* 5-atom Pd cluster on the TiN(111) surface terminated with a monolayer of NH substituting for the next N layer, lowest-energy isomer identified, without surface reaction: RPBE (remark: the same calculation in r2SCAN+rVV10 missed its lab check; a lower flat form between the capping groups may have been missed; a cluster changed between flat and heaped in this method; an idealized termination) binding energy per atom against isolated adatoms (positive if bound) 1.07 eV, energy to detach one atom as an isolated adatom 1.25 eV, binding energy per atom against free atoms (positive if bound) 1.60 eV, energy to split into adsorbed clusters of 3 and 2 atoms 2.23 eV
* a 6-atom Cu cluster on Cu(100), lowest form found, unreacted with the surface: RPBE (remark: the same calculation in r2SCAN+rVV10 missed its lab check; a larger cell may hold a lower, longer shape) binding energy per atom against isolated adatoms (positive if bound) 0.30 eV, energy to detach one atom as an isolated adatom 0.46 eV, energy per atom relative to the bulk metal 0.25 eV, binding energy per atom against free atoms (positive if bound) 2.79 eV, energy to split into adsorbed clusters of 4 and 2 atoms 0.46 eV, energy to split into adsorbed clusters of 3 and 3 atoms 0.51 eV
* a 2-atom Pt cluster on Ru(0001), with a quarter layer of O in hcp hollows (2×2), lowest form found, unreacted with the surface: r²SCAN+rVV10 (remark: this method missed its lab check; rests on an intact structure that is metastable against reacting with the surface; the slab's magnetism may be an artefact) binding energy per atom against isolated adatoms (positive if bound) 0.13 eV, energy to detach one atom as an isolated adatom 0.26 eV, energy per atom relative to the bulk metal 1.09 eV, binding energy per atom against free atoms (positive if bound) 5.02 eV
* Ir cluster with 5 atoms on Ta(110), lowest-energy isomer identified, without surface reaction: r²SCAN+rVV10 (remark: this method missed its lab check) binding energy per atom against isolated adatoms (positive if bound) -0.13 eV, energy to detach one atom as an isolated adatom -0.12 eV, energy per atom relative to the bulk metal -0.72 eV, binding energy per atom against free atoms (positive if bound) 8.30 eV, energy to split into adsorbed clusters of 3 and 2 atoms 0.17 eV
* a 3-atom Cu cluster on bare AlN(10-10), lowest form found, unreacted with the surface: rev-vdW-DF2 (remark: the same calculation in r2SCAN+rVV10 missed its lab check) binding energy per atom against isolated adatoms (positive if bound) 0.59 eV, energy to detach one atom as an isolated adatom 0.77 eV, energy per atom relative to the bulk metal 0.87 eV, binding energy per atom against free atoms (positive if bound) 2.73 eV
* cluster of 5 Ti atoms on Ti(0001), lowest-energy isomer identified, without surface reaction: r²SCAN+rVV10 (remark: this method missed its lab check; the slab's magnetism may be an artefact) binding energy per atom against isolated adatoms (positive if bound) 0.13 eV, energy to detach one atom as an isolated adatom 0.21 eV, energy per atom relative to the bulk metal 0.55 eV, binding energy per atom against free atoms (positive if bound) 4.33 eV, energy to split into adsorbed clusters of 3 and 2 atoms 0.38 eV
* Mo_4 adsorbed on pristine β-Si3N4(0001), lowest-energy isomer identified, without surface reaction: HSE06+D3(BJ)//r²SCAN+rVV10 (remark: the same calculation in r2SCAN+rVV10 missed its lab check; an atom lies within the surface; the surface is metastable, as it has a lower form) binding energy per atom against isolated adatoms (positive if bound) -0.15 eV, binding energy per atom against free atoms (positive if bound) 5.10 eV, energy to split into adsorbed clusters of 2 and 2 atoms -0.37 eV
* Mo_2 cluster adsorbed on the α-cristobalite SiO2(101) surface at a coverage of 4.9 single silanols/nm², lowest-energy isomer identified, without surface reaction: rev-vdW-DF2 (remark: the same calculation in r2SCAN+rVV10 missed its lab check; rests on an intact structure that is metastable against reacting with the surface) binding energy per atom against isolated adatoms (positive if bound) 2.34 eV, energy to detach one atom as an isolated adatom 4.69 eV, energy per atom relative to the bulk metal 4.07 eV, binding energy per atom against free atoms (positive if bound) 2.69 eV